Simulation summary

a-SiO$_2$ (4.1 OH/nm²), reaction O-H* + HfCl4 → O-HfCl3* + HCl at a full inhibitor layer of (dimethylamino)trimethylsilane (bound by SiMe3(NMe2) + H* → SiC3H9* + C2H7N; 2.8 per nm²), less one molecule per cell,, 1.45 nm² supercell, gas pressure 10 Pa | transition-state theory on r²SCAN+rVV10 (remark: not checked against measurements; one patch of a glass that a learned potential made; the slab has a lower form; with estimated vibrations) | Arrhenius E$_a$ of the reaction from the adsorbed state at 250 °C: 0.68 eV | log10 of the prefactor of the reaction from the adsorbed state in s⁻¹ at 250 °C: 13.1 | log10 of the rate constant from the adsorbed state in s⁻¹ at 250 °C: 6.6 | base-10 logarithm of the reverse rate coefficient in s⁻¹ at 250 °C: 10.8 | −k$_B$ d ln k$_{des}$/d(1/T) of the gaseous product at 250 °C: 0.41 eV | log10 of the prefactor of desorption of the gaseous product in s⁻¹ at 250 °C: 15.6
monoclinic HfO$_2$ (space group #14), substitutional Ca impurity at the Hf site (Ca$_{Hf}$), most stable geometry for each charge state | HSE06 hybrid DFT (remark: a doubtful state; not checked against measurements) | relaxation volume ΔV$_{rel}$ of the 0 charge state: 5.9 Å³ | strain derivative of the formation energy in charge state 0 under tensile biaxial strain in the (001) plane: -148 meV/% | dE_f/dε (uniaxial stress ∥ [100], tensile ε > 0, q = 0): -58 meV/%
WC-type WC (10$\bar{1}$4) twin boundary | r2SCAN meta-GGA (remark: not checked against measurements) | Griffith work of fracture to the crystal's plain, relaxed surfaces: 6.88 J m⁻² | bulk W$_{sep}$ on the GB planes: 10.16 J m⁻²
aqueous species ScF$_6$³⁻, octahedral coordination, spin singlet | B3LYP-D4/C-PCM with no outer waters | zero-point energy: 24.1 kJ mol⁻¹ | harmonic Sc–ligand symmetric stretching frequency: 449 cm⁻¹ | coordination number of Sc: 6
an isolated pair of neutral Cs atoms, lowest electronic state found, spin-unrestricted | scalar-relativistic r²SCAN | ⟨S^2⟩ at 3.75 Å separation: 0.17 | ⟨S^2⟩ at 4 Å separation: 0.20
bare (10$\bar{1}$0) face of AlN, O atom (bonded to C) of intact adsorbed CO, at a coverage of 1.08/nm² | r²SCAN on r²SCAN+rVV10 geometries | net Bader charge of the oxygen atom in the ground state: -1.11 e
loss of one Cl atom from adsorbed SiCl$_2$I$_2$ to the Ni/Si-terminated NiSi(111) surface, leaving SiClI$_2$* and Cl* | harmonic transition-state theory on RPBE//rev-vdW-DF2 (remark: a lower path, on which other bonds change too, may exist; only an estimate, as no saddle converged) | base-10 logarithm of the per-site reverse rate constant in s⁻¹ at 300 °C and unit coverages: -6.5 | log10 of the reaction probability per gas-surface collision at 300 °C: -14.1
β-Si$_3$N$_4$(0001) functionalized with NH$_2$ at 6.0/nm² and NH at 6.0/nm², gain peak (mostly the C-H stretch of CH3 bonded to N) in the infrared difference spectrum (after less before, reacting groups only, field normal to the surface, 20 cm-1 line width) of the step N-H* + Hf(NEtMe)4 → N-Hf(NEtMe)3* + HNEtMe, slab model with a cell area of 1.5 nm² | r²SCAN+rVV10 (remark: such values missed their lab check in r2SCAN+rVV10; the product may have lower forms) | ω$_{harm}$: 2987 cm⁻¹